Calculated properties

Y3SnGe3 [#63] | PET-MAD-S 1.6 (machine-learned potential) | K0 66 GPa
ordered PtCoSi0.5Ge0.5 [#99], substitutional Ni impurity at the Co site (NiCo), dopant: Ni, 6.25% | r2SCAN+rVV10 | DOS within ~0.4 eV of EF 0.504 states/eV per atom | DOS spin polarization near EF -50.37 % | total spin moment per cell 11.9 μ_B | maximum local spin moment 1.399 μ_B
(001)-oriented CrAsTe surface [#198], 6.3 Å thick film | r2SCAN | ionisation energy 4.78 eV
Zr4NbC5 [#139] | r2SCAN | DOS within ~0.4 eV of EF 0.205 states/eV per atom
WNi3 [#194] | MS-B86bl (remark: doubtful: it includes the strain energy of another functional's geometry) | formation enthalpy -0.02 eV atom⁻¹
In2Ga4P3Sb3 [#156] | PBEsol | GH 32.02 GPa | aggregate Young's modulus Y (VRH) 81.19 GPa | c11 104.7 GPa | c12 35.46 GPa | c13 30.75 GPa
ordered Cs0.5Li0.5I [#129] | r2SCAN | unit cell dimension a 5.622 Å | unit-cell parameter c 10.65 Å
Co2Pt5Ni3 [#12] | EAM (force field) (remark: without LO-TO splitting) | ω_max(Γ) 245 cm⁻¹
(001)-oriented Ba2MoO4 surface [#139], 20.2 Å thick film | r2SCAN (remark: doubtful: the cell, or its vacuum, may be too small for this result) | electron work function 1.10 eV
Hf4Fe [#87] | LDA | computed band gap 0.00 eV
HfNi4Al3 [#166], substitutional Si impurity at the Al site (SiAl) (8-fold site), 1 out of 12 | MACE-MPA-0 (machine-learned potential) | ΔE_sub 0.37 eV
TiHf2C2N [#156], substitutional Se impurity at the C site (SeC) (next to 3 Hf and 3 Ti), 1 out of 8 | HSE06 | ΔE_sub 1.78 eV
Zr3Ga3Al [#12] | PET-MAD-S 1.6 (machine-learned potential) | formation enthalpy -0.68 eV atom⁻¹
Zr5Ti3N8 [Cmm2], Mo substituting for Zr (site 1 of 4), 1 in 10 | r2SCAN | unit cell dimension a 6.273 Å | cell length b 8.913 Å | unit-cell parameter c 6.309 Å | average distance from the impurity site to the 6 nearest atoms 2.228 Å | relative variation of the volume per atom -1.253 %
ordered GaP0.75Sb0.25 [#121], neutral P-site vacancy (VP) (site 1 of 2), calculated in a cell of 32 atoms | PBEsol | computed HOMO-LUMO gap 0.000 eV
Ti2Pt3Zn [C2/m] | LDA (remark: doubtful: it includes the strain energy of another functional's geometry) | formation enthalpy -0.87 eV atom⁻¹